Calculated properties

Task: estimate the r²SCAN result for a neutral vacant Hf site (next to 5 S and 1 Se) in a sheet of Hf3S3Se2Te (27-atom host supercell, chemical potentials taken from the elemental phases).
Answer: defect formation enthalpy ΔH_f 6.87 eV

Q: What does r²SCAN+SOC give for the (001) surface of Li2AuSn2 (I41/amd) (4.9 Å film)?
A: The workfunction is 3.45 eV.

Task: estimate the PET-MAD-S 1.6 (machine-learned potential) result for Pb3Te2Br2 (P-1).
Answer: volume per atom 38.8 A^3/atom

Q: What does M11 give for RbNa5As2 (P3m1)?
A: The median energy of optical transitions is 7.984 eV.